| Crystal | Symmetry | Method | Result |
|---|---|---|---|
| GeMnO4Zn | Pnma | r2SCAN+U | theoretical density 5.19 g/cm³; E_compound − E_competing phases 23 meV/atom |
| Y2Si3 | Imm2 | DFT-r2SCAN | magnetic moment 0.00 μB per atom |